DFT results

When a (101̄1)-oriented SrNi₂Rh₃ surface (P6/mmm, no. 191) (outermost layer a half-occupied layer of Rh, subsurface Ni) is calculated with r²SCAN, the work function is 4.01 eV.
When the (110) surface of L12 TiIr3 (Pm-3m) (ending in half a plane of Ir over TiIr) is calculated with r²SCAN, the work function is 4.56 eV.
We ran r²SCAN+rVV10 on a (112̄0)-oriented CsScCl₃ surface (P6₃/mmc, no. 194) (outermost layer a half-occupied layer of Cl, subsurface CsScCl) and found that its work function is 2.17 eV.
We ran r²SCAN+rVV10 on a (010)-oriented CsUZrTe₅ surface (Pmma, no. 51) (outermost layer a half-occupied layer of Cs, subsurface 2 Te) and found that its work function is 3.37 eV.
We ran r²SCAN on the (11-20) surface of CdMo6S8 (R-3) (ending in S over S) and found that its work function is 5.34 eV.
When a (103)-oriented ScNiCuSi₂ surface (I4̄m2, no. 119) (outermost layer Cu, subsurface Si) is calculated with r²SCAN, the work function is 4.32 eV.
When a (101̄1)-oriented niobium gallium carbide MAX phase surface (P6₃/mmc, no. 194) (outermost layer Ga, subsurface Nb) is calculated with r²SCAN, the work function is 4.06 eV.
We ran r²SCAN on the (100) surface of La2PdAu3Ge4 (P4mm) (ending in LaAu2Ge2 over LaPdAuGe2) and found that its work function is 4.15 eV.
We ran r²SCAN on the (010) surface of NiIrO4 (Cmmm) (ending in O over NiIrO2) and found that its work function is 6.83 eV.
When a (101̄1)-oriented SrIr₂P₂ surface (P3₂21, no. 154) (outermost layer a half-occupied layer of Ir, subsurface P, Ir and P) is calculated with r²SCAN, the work function is 4.14 eV.
We ran r²SCAN on a (001)-oriented NbFeP surface (Pnma, no. 62) (outermost layer Fe, subsurface P) and found that its work function is 4.25 eV.
When a (101̄0)-oriented MnCo₃ surface (P6̄m2, no. 187) (outermost layer 2 Co, subsurface MnCo) is calculated with r²SCAN, the work function is 4.79 eV.